Computed values

| Compound | Symmetry | Functional | Enthalpy of formation [eV atom⁻¹] |
|---|---|---|---|
| orthorhombic Rb<sub>2</sub>Ni<sub>2</sub>PdS<sub>4</sub> (rubidium nickel palladium sulfide) | Fmmm | r2SCAN | -0.87 |
| PrP2 | P21/c | r2SCAN | -1.20 |
| Ag3TeS3Cl | R3m | r2SCAN+rVV10 | -0.23 |
| orthorhombic CsRb<sub>2</sub>CaF<sub>5</sub> (cesium rubidium calcium fluoride) | Immm | r2SCAN | -3.34 |
| Y3Pt4Ga4 | Immm | r2SCAN | -1.12 |
| orthorhombic CsNa<sub>2</sub>TeCl | Cmcm | r2SCAN+rVV10 | -1.59 |
| orthorhombic KFe<sub>3</sub>F<sub>9</sub> (potassium iron fluoride) | Amm2 | r2SCAN+U | -2.69 |
| Sc4InBiO | Cmcm | r2SCAN | -1.31 |
| orthorhombic LaMgPt intermetallic | Pnma | r2SCAN | -0.95 |
| rhombohedral Hf<sub>3</sub>Zr<sub>3</sub>TiN<sub>8</sub> (hafnium zirconium titanium nitride) | R-3m | r2SCAN | -1.90 |
| MoFe2B | Cmcm | r2SCAN | -0.19 |
| orthorhombic Ti<sub>3</sub>NiIr<sub>2</sub>Ga<sub>2</sub>Al | Amm2 | r2SCAN | -0.82 |
| triclinic Bi<sub>4</sub>Cu<sub>3</sub>V<sub>2</sub>O<sub>14</sub> (bismuth copper vanadium oxide) | P-1 | r2SCAN | -1.59 |
| tetragonal Y<sub>3</sub>Co<sub>2</sub>Au intermetallic | P4/mmm | r2SCAN | -0.38 |
| orthorhombic MnNiP (manganese nickel phosphide) | Pnma | r2SCAN | -0.64 |
| Au8Zn2Al3 | Cmmm | r2SCAN | -0.24 |